Calculated properties

- Ti₅Ru₄Pd (space group P4/mmm): HSE06 DOS within ~0.2 eV of EF 0.506 states/eV per atom
- Ti₄Nb₃Pt₂, (10-10) film, film thickness ~8 Å, plane indexed on the ordered lattice, Au replacing the outermost Pt atoms: PBEsol DOS within ~0.2 eV of EF 1.124 states/eV per atom
- ScHfCo₂ (110) (space group P4/mmm), 8.8-Å-thick slab: HISS DOS within ~0.2 eV of EF 0.340 states/eV per atom, DOS spin polarization near EF 34.31 %, largest atomic spin magnetic moment 1.689 μ_B
- La₆GaSn₂ (space group P6̄2m): AM05 DOS within ~0.2 eV of EF 1.086 states/eV per atom
- ordered YTe₀.₅S₀.₅ (112̄0) (space group P6₃/mmc), 8.0-Å-thick slab: vdW-DF2 DOS within ~0.2 eV of EF 0.788 states/eV per atom
- RuCuAl₃ (110) (space group I4mm), 4.4-Å-thick slab: LDA (remark: doubtful) DOS within ~0.2 eV of EF 0.501 states/eV per atom
- Nb₄W₃Mo₄, (110) film, film thickness ~9 Å, plane indexed on the ordered lattice, Ta replacing the outermost W atoms: MS0 DOS within ~0.2 eV of EF 0.740 states/eV per atom
- Pd₃Al (101) (space group I4/mcm), 4.4-Å-thick slab: r²SCAN DOS within ~0.2 eV of EF 0.491 states/eV per atom
- hexagonal ZrO (101̄1) (space group P6̄2m), 5.2-Å-thick slab: HSE12 DOS within ~0.2 eV of EF 0.317 states/eV per atom
- Mn₂CoAl (space group P4mm): HSE06 DOS within ~0.2 eV of EF 0.436 states/eV per atom, DOS spin polarization near EF -39.07 %, largest atomic spin magnetic moment 3.872 μ_B
- SrCuNiP₂ (100) (space group I4̄m2), 10.0-Å-thick slab: rMS-RPBEl DOS within ~0.2 eV of EF 0.345 states/eV per atom
- Sc5SbSe5 (space group C2/m), (100) surface, 11.5 Å film: r2SCAN+SOC DOS within ~0.2 eV of EF 0.505 states/eV per atom
- Sr₄Mg₅La (110) (space group P4/mmm), 5.7-Å-thick slab: HSE06 DOS within ~0.2 eV of EF 0.775 states/eV per atom
- IrCo2Ga (space group F-43m), (110) surface, 8.2 Å film: HSE12s DOS within ~0.2 eV of EF 0.278 states/eV per atom, DOS spin polarization near EF 3.97 %, largest atomic spin magnetic moment 2.589 μ_B
- Sr3Bi2O (space group Cmcm), (110) surface, 11.3 Å film: HISS (remark: doubtful) DOS within ~0.2 eV of EF 0.118 states/eV per atom
- Ti₅Sn, (100) film, roughly 8 Å in thickness, outermost Ti sites occupied by Zr: HISS DOS within ~0.2 eV of EF 0.669 states/eV per atom
- MoRuNi, (010) film, about 8 Å thick (on the ordered crystal's own axes), with Cu for the outermost Ni: LDA DOS within ~0.2 eV of EF 0.781 states/eV per atom
- L12 TiIr₃: vdW-DF3-opt1 DOS within ~0.2 eV of EF 0.705 states/eV per atom, mean Fermi speed 4.817 10⁵ m/s
- CaAg₄ZnGa₂ (101̄0) (space group R3̄m), 3.9-Å-thick slab: PBEsol DOS within ~0.2 eV of EF 0.398 states/eV per atom
- Ru3Ga2Al (space group Cmmm), (100) surface, 8.4 Å film: r2SCAN+SOC DOS within ~0.2 eV of EF 0.942 states/eV per atom
- MgZrCo (001) (space group Cmcm), 11.9-Å-thick slab: r²SCAN DOS within ~0.2 eV of EF 0.826 states/eV per atom
- FeCo₂Pt, (100) film, roughly 7 Å in thickness, outermost Fe sites occupied by Ru: r²SCAN DOS within ~0.2 eV of EF 0.738 states/eV per atom, DOS spin polarization near EF -40.65 %, largest atomic spin magnetic moment 3.070 μ_B
- Ta2Pd (space group P4/nmm): PBEsol DOS within ~0.2 eV of EF 0.807 states/eV per atom, arithmetic mean of the Voigt and Reuss shear moduli 75.03 GPa, Young's modulus E in the Hill approximation 201.9 GPa, elastic stiffness constant C11 283.4 GPa, elastic stiffness constant C12 197.9 GPa, elastic stiffness constant C13 177.7 GPa
- ordered Mg₂.₅Zn₀.₅Cu₂ (101) (space group P4/mmm), 9.2-Å-thick slab: r²SCAN DOS within ~0.2 eV of EF 0.342 states/eV per atom